With r2SCAN, we obtain for tetragonal HfTiAg in P4/nmm, tetragonal a lowest optical-branch frequency at the BZ center (negative for an imaginary mode) of 73.00 1/cm.